## MgZn7Se8 (F-43m), Ge on Mg's site, an ordered alloy
DD-RSH-CAM results
emission FWHM at 300 K for hole capture in charge state +1: 0.43 eV

## indium aluminum arsenide (InAl3As4) (P-43m), Cu_In, atomically ordered alloy
DD-RSH-CAM results
remark: may be too deep; this method missed its lab check on levels
spectral width of the emission at T = 300 K (e⁻ capture, initial q = -1): 0.23 eV

## magnesium cadmium telluride (Mg3CdTe4) (P-43m), Cr_i, atomically ordered alloy
DD-RSH-CAM results
remark: a lower state may be missing; this method missed its lab check on levels
spectral width of the emission at T = 300 K (e⁻ capture, initial q = +2): 0.31 eV

## tetragonal PbTiO3, cerium at the lead position
DD-RSH-CAM results
remark: not checked against measurements
spectral width of the emission at T = 300 K (e⁻ capture, initial q = +2): 0.71 eV

## GaAl7N8 (Cm), vanadium (V, which isn't a vacancy) on Al's site, an ordered alloy, on the 4b site with 4 N neighbours at a mean 1.89 Å
HSE06 hybrid DFT results
remark: this method missed its lab check on levels
spectral width of the emission at T = 300 K (e⁻ capture, initial q = +1): 0.66 eV

## ferroelectric LiTaO3 (R3c), Sc_Li
DD-RSH-CAM results
emission FWHM at 300 K for hole capture in charge state +1: 0.69 eV

## yttrium aluminum nitride (YAl3N4) (Cm), K_Y, atomically ordered alloy
HSE06 hybrid DFT results
spectral width of the emission at T = 300 K (e⁻ capture, initial q = -1): 0.60 eV

## gallium aluminum antimonide (GaAlSb2) (P-4m2), Pb_Ga, atomically ordered alloy
HSE06 hybrid DFT results
remark: not converged with the cell's size; this method missed its lab check on levels
emission FWHM at 300 K for hole capture in charge state 0: 0.21 eV

## BN (F-43m), Si_i
HSE06 hybrid DFT results
remark: a lower state may be missing; the guest may have taken a host atom's site; this method missed its lab check on levels
emission FWHM at 300 K for hole capture in charge state 0: 0.81 eV

## indium aluminum phosphide (InAlP2) (P-4m2), Cu_In
HSE06 hybrid DFT results
remark: this method missed its lab check on levels
spectral width of the emission at T = 300 K (e⁻ capture, initial q = -1): 0.24 eV

## zinc-blende GaP (F-43m), Ir on Ga's site
HSE06 hybrid DFT results
emission FWHM at 300 K for hole capture in charge state -1: 0.26 eV

## magnesium zinc selenide (MgZnSe2) (P-4m2), Ru_Zn, atomically ordered alloy
HSE06 hybrid DFT results
emission FWHM at 300 K for hole capture in charge state -1: 0.27 eV

## indium aluminum phosphide (InAl3P4) (P-43m), Nb_In, atomically ordered alloy
DD-RSH-CAM results
spectral width of the emission at T = 300 K (e⁻ capture, initial q = +1): 0.24 eV

## 1T-HfS2 (P-3m1), Ir_Hf
HSE06 hybrid DFT results
spectral width of the emission at T = 300 K (e⁻ capture, initial q = 0): 0.32 eV

## Al7BN8 (Cm), Fe_i, atomically ordered alloy
DD-RSH-CAM results
remark: a lower state may be missing; this method missed its lab check on levels
spectral width of the emission at T = 300 K (e⁻ capture, initial q = +2): 0.81 eV

## zinc-blende CdTe (F-43m), C_Cd
HSE06 hybrid DFT results
remark: a charge may not be stable
spectral width of the emission at T = 300 K (e⁻ capture, initial q = +1): 0.29 eV